First-principles data

1. sapphire (alumina), carbon atom occupying an oxygen lattice site adjacent to a gallium atom occupying an aluminum lattice site, charge +3, spin 1/2, about C1 symmetry, nucleus: O with 3 Al at 1.82 to 1.96 Å and 1 Ga at 1.91 Å, 2.69 Å from the atom with the most spin: r2SCAN on HSE06 geometries ¹⁷O CQ 2.57 MHz, net spin within the atom's Voronoi cell 0.038 electrons
2. beta-Ga2O3 (C2/m), Li on Ga's site next to a vacancy of O, charge +2, spin 1, on the Ga site with 4 O at a mean 1.84 Å and the O site with 3 Ga at a mean 1.91 Å, about Cs symmetry, nucleus: Ga with 4 O at 1.83 to 1.87 Å, 3.31 Å from the atom with the most spin, mean of 2 alike: PBEsol on HSE06 geometries (remark: the isotropic part lacks core polarization) ⁶⁹Ga isotropic hyperfine coupling -12.2 MHz, axial hyperfine coupling constant b of ⁶⁹Ga (with A∥ = a + 2b) 0.39 MHz
3. a Si vacancy with added 3 H near the interface of Si4O5N2 on Si(001), 1.0 Å into the Si from interface 1: HISS (remark: one site in one model; not checked against measurements) energy of the passivation reaction with respect to free H₂ molecules, for a Fermi level at the center of the Si bandgap (negative values exothermic) -2.27 eV
4. cubic yttrium oxide, nitrogen atom occupying an oxygen lattice site adjacent to a nitrogen atom occupying an oxygen lattice site, charge +3, spin 1/2, about C1 symmetry, nucleus: N with 1 N at 1.18 Å and 3 Y at 2.42 to 2.78 Å, part of the defect, 1.18 Å from the atom with the most spin: HSE06 smallest-magnitude principal value of the ¹⁴N hyperfine tensor -15.4 MHz, ¹⁴N HFC principal value Aii (second largest in magnitude) -16.2 MHz, largest-magnitude principal component of the nitrogen-14 hyperfine interaction 55.1 MHz, core-polarization contribution to the ¹⁴N isotropic hyperfine coupling constant -22.6 MHz
5. alpha-germanium, carbon–vacancy pair, charge-state-specific ground-state geometry: DD-r2SCAN lowest principal value of the elastic dipole tensor for q = -2, EF = E_VBM (positive = expansive) -22.1 eV, middle eigenvalue of the elastic dipole tensor, charge state -2, EF at the valence band maximum (positive for lattice expansion) -13.7 eV, highest principal component of the elastic dipole tensor, P_max (charge state -2, Fermi level at the valence band maximum, positive for expansion of the host) -7.3 eV
6. second transition state in the aqueous cleavage of the Si-Si bond of SiH3-SiH3 (a cluster model of silicon) by NH2O⁻, 3 further explicit waters, etchant at 1 mol/L, associative path; at this point: Si-O forms and Si-Si breaks: ωB97M-V/SMD//B3LYP-D4 (remark: the vibrations don't confirm a saddle) Si-Si WBO (bond to leaving group) 0.06, intrinsic atomic orbital partial charge on the central silicon atom 0.98 e, net atomic charge of the leaving Si from IAO population analysis -0.28 e
7. clean Al(100) surface after addition of 0.8 F/nm², recoil ejection of Al from the surface, θ = 0° kick along the outward normal to Al, 4.996 eV, anchored by 8 Al-Al and 1 Al-F bonds, 1.16 Å below the highest atom, 1.27 nm² cell, 0 K, single trajectory: r2SCAN molecular dynamics kinetic energy of the aluminum atom's motion normal to the surface at 9 fs into the trajectory 4.30 eV, kinetic energy of the aluminum atom's motion normal to the surface at 19.08 fs into the trajectory 3.37 eV, kinetic energy of the aluminum atom's motion normal to the surface at 29.83 fs into the trajectory 2.95 eV, kinetic energy of the aluminum atom's motion normal to the surface at 41.45 fs into the trajectory 2.55 eV, kinetic energy of the aluminum atom's motion normal to the surface at 51.93 fs into the trajectory 2.16 eV, kinetic energy of the aluminum atom's motion normal to the surface at 65.77 fs into the trajectory 1.66 eV
8. Pd diffusion in bulk hcp Ru: r2SCAN (remark: this method missed its lab check) energy of substitutional Pd relative to the lowest-energy Pd configuration there 0.00 eV, energy of substitutional Pd paired with an Ru-site vacancy, relative to the lowest-energy Pd state there 2.60 eV
9. activated complex in the gas-phase abstraction reaction of SiCl(CH₃)₃ with atomic chlorine that yields SiCl(CH₂)(CH₃)₂ and HCl, doublet pathway: ωB97X-D3(BJ) r(C–H) for the bond being broken 1.40 Å, Mayer bond order for the C-H bond being cleaved 0.41, incipient Cl–H bond distance 1.47 Å, Mayer bond order between the bond-forming Cl and H atoms 0.61
10. gas-phase reaction Ge(allyl)2 → Ge(allyl) + allyl: a collision-limit estimate on CCSD(T)//PBE0-D3(BJ) (remark: not checked against measurements; the program warned about an electronic state) log10 of the upper-bound first-order rate constant (s⁻¹) in the high-pressure limit at 300 °C 0.5
11. MgO(111) with a bridging OH density of 13.1 nm⁻², band of the rock of CH3 bonded to N (mixed with the antisymmetric N-C stretch of CH3 bonded to N; the 3rd highest in wavenumber of 3 such; 6 modes per cell) at the reacting site after the step O-H* + Hf(NMe2)4 → O-Hf(NMe2)3* + HNMe2, cell area 0.9 nm²: PBEsol (remark: such values missed their lab check in r2SCAN+rVV10; the product may have lower forms) intensity-weighted centroid of the harmonic frequencies 1038 cm^-1
12. P on Si's site near the interface of SiO2 on Si(001) (model 3), 1.5 Å from interface 2 in a-SiO₂, coordinated by 4 O: HSE06 (remark: one site in one model) M_tot (spin) for charge state -1 0.00 μB, closest-neighbor bond length of the P atom, to O, charge state -1 1.625 Å, IAO partial charge on P (charge state -1) 1.31 e
13. clean C54 TiSi₂(001) surface, surface Si atom (bonded to Si and 4 Ti, and to Hf of the adsorbate; level with the adsorbate-free surface's top heavy atom; one of 2 alike) beside reacted HfCp(NMe2)3 (split into C6H18HfN3 (on Si and Ti) and C5H5 (on Ti)), θ = 0.64 nm⁻²: RPBE ΔSCF on r2SCAN+rVV10 geometries (remark: its lab check passed, but had no case like this; the thin slab distorts; the surface is metastable, as it has a lower form; other products may be lower) Si 2p3/2 binding energy (referenced to the Fermi level, calibrated to one measured line) 98.86 eV, ΔEB(Si 2p3/2) relative to the substrate line -0.22 eV
14. low quartz (silica), tin atom occupying a silicon lattice site adjacent to a silicon monovacancy, overall spin moment 0 μB when the defect charge is 0, 1 μB when it is -1: r2SCAN (remark: a lower electronic state was found; the same atoms are lower as another defect; one vibration describes it poorly; such values missed their lab check) Huang–Rhys S of the final charge state 0 after a vertical transition at the geometry of charge state -1 34, effective vibrational energy ħΩ of the charge 0 state along the 0/-1 configuration coordinate 45 meV, Huang–Rhys S of the final charge state -1 after a vertical transition at the geometry of charge state 0 110, effective vibrational energy ħΩ of the charge -1 state along the 0/-1 configuration coordinate 25 meV
15. amorphous mixed oxide of indium, gallium and zinc in the atomic proportions 2:3:1, O atom (bonded to 1 In and 3 Ga; to 1 In and 2 Ga without the defect; 2.55 Å from the defect) at an O vacancy with one H 5.5 Å away (charge +1; as H on metal; the missing O was bonded to 1 In and 2 Ga; the metals nearest to the vacant site are Ga at 1.8 Å, Ga at 2.1 Å, In at 2.3 Å, Ga at 2.8 Å and Ga at 3.3 Å): HSE06 on r2SCAN geometries (remark: such values missed their lab check; a learned potential made the glass) ¹⁷O quadrupolar coupling constant C_Q -2.33 MHz
16. amorphous mixed oxide of indium, gallium and zinc in the atomic proportions 3:1:1, O atom (bonded to 3 In and 1 Ga at 2.05 to 2.32 Å), melt-quench model no. 5, without defects: r2SCAN (remark: such values missed their lab check; a learned potential made the glass; the sign means little, as η is near 1) ¹⁷O quadrupolar coupling constant C_Q 2.74 MHz, electric field gradient asymmetry parameter 0.91
17. diamond cubic silicon (#227), substitutional sulfur dopant adjacent to a substitutional selenium dopant, charge +1, spin 1/2, about C3v symmetry, nucleus: Si with 4 Si at 2.35 to 2.36 Å, 4.62 Å from the atom with the most spin, mean of 3 alike: r2SCAN on HSE06 geometries (remark: probably depends on the cell's size; sensitive to the k-mesh; the isotropic part lacks core polarization) ²⁹Si isotropic hf coupling (Axx + Ayy + Azz)/3 -12.9 MHz, axial component b of the ²⁹Si hyperfine tensor (A∥ = a + 2b) -0.46 MHz
18. O3≡Ge• dangling bond near the GeO₂/Ge(001) interface, 3.7 Å into the amorphous GeO2 from interface 2, total charge 0, reaction: Ge-H + NH3 → Ge-NH2 + H2: HSE06 + transition-state theory with a kT/h prefactor (remark: one path at one site in one model; the bonds that change differ from those named; the products have a lower arrangement; not checked against measurements) log10 of the ZPE-corrected reverse rate constant in s⁻¹ at 125 °C -0.9, log10 of the ZPE-corrected reverse rate constant in s⁻¹ at 400 °C 5.0
19. Mo substituting for Co at the coincidence interface of Si-terminated CoSi2(111) with N-terminated WC-type TaN(0001), one solute atom per 0.86 nm², matched at 7:12 surface cells, rotated by 10.9°, TaN strained by -2.2% and -2.2%: r2SCAN (remark: this method missed its lab check; an idealized interface, with no sites tried inside the TaN; a lower structure may exist; the clean interface may be only metastable; the conductor would break within itself first; the fracture surfaces are metastable) effect of solute on work of separation, per solute atom, Rice-Wang (positive = cohesion-enhancing, negative = embrittling), CoSi₂-side fracture surface carrying the solute 1.44 eV, change in Griffith work of interfacial separation due to the solute, per unit area, solute on the CoSi₂ free surface after cleavage 0.27 J/m^2
20. gaseous SnFBr2, name: dibromofluorotin: binary-encounter-Bethe (BEB) theory on G0W0 levels//ωB97X-D3(BJ) (remark: not checked against measurements) total EI cross section (70 eV) 12.9 Å², total EI cross section (100 eV) 12.2 Å², total EI cross section (200 eV) 9.43 Å², total EI cross section (500 eV) 5.42 Å², total EI cross section (1000 eV) 3.26 Å²
21. amorphous mixed oxide of indium, gallium and zinc in the atomic proportions 10:1:1, O atom (bonded to 3 In; 3.05 Å from the defect) at interstitial H (charge +1; as a hydroxyl; nearest metals Zn at 2.5 Å, In at 2.8 Å, In at 2.9 Å, In at 3.0 Å and In at 3.0 Å): r2SCAN (remark: not checked against measurements; a learned potential made the glass; the structure isn't a minimum in HSE06; includes a lasting rearrangement of the glass; without the cell's charged background, about 0.2 eV higher per unit of positive charge; with the core hole its sign may differ) O 1s BE shift (initial state only) vs. mean O BE of the defect-free film -0.01 eV, O 1s binding energy shift in the initial-state approximation, relative to the same atom without the defect 0.11 eV
22. amorphous InGaZnO4 of low density (4.75 g/cm³), O atom (neighbours Ga at 1.87 Å (which has 4 O), In at 2.06 Å (3 O), In at 2.18 Å (5 O); 3.45 Å from the defect) at an O vacancy holding one H (charge 0; as H on metal; the missing O was bonded to 2 In and 1 Zn; nearest metals In at 1.6 Å, Zn at 2.4 Å, In at 2.4 Å, Ga at 3.0 Å and In at 3.7 Å): r2SCAN (remark: a learned potential made the glass; it may ionize in a larger cell; this form is never the stable one in HSE06) s-orbital spin population in the atom's PAW sphere 0.006 electrons, p-orbital spin population in the atom's PAW sphere 0.043 electrons
23. gaseous V(O)Et3, name: triethyloxovanadium: ωB97M-V without VV10//ωB97X-D3(BJ) dipole moment μ 2.67 D
24. pristine TiN(100), surface Ti atom (bonded to 5 N, and to Si of the adsorbate; level with the adsorbate-free surface's top heavy atom) beside intact adsorbed SiH3, θ = 0.86 nm⁻²: r2SCAN+rVV10 smallest bonded Ti–N distance 2.12 Å, longest Ti–N bond length 2.15 Å, surface–adsorbate Ti–Si bond length 2.64 Å